{"compound": "bare (0001) face of beta-Si₃N₄", "system": "surface N atom (bonded to 2 Si, and to W of the adsorbate; 0.2 Å below the adsorbate-free surface's top heavy atom) beside the adsorbed product of the step WF5* → WF4* + F* (earlier: WF6 dissociates at its bond to F), coverage 0.67 per nm²", "method": "r²SCAN ΔSCF on r²SCAN+rVV10 geometries", "remark": "its lab check passed, but had no case like this; the surface is metastable, as it has a lower form; the product may have lower forms", "N 1s BE shift from the substrate line (initial-state part only) [eV]": 1.69}
{"compound": "clean c-TaN(100) with a distorted structure", "system": "N atom (in C12H30N4W; bonded to 2 C and W) of reacted W(NtBu)2(NMe2)2 (split into C10H24N3W (on N and Ta) and C2H6N (on Ta)), coverage 0.65 per nm²", "method": "r²SCAN ΔSCF on r²SCAN+rVV10 geometries", "remark": "its lab check passed, but had no case like this; the thin slab distorts; the surface is metastable, as it has a lower form; the slab is probably too thin, so it may be 0.4 eV off; other products may be lower", "N 1s BE shift from the substrate line (initial-state part only) [eV]": -0.72}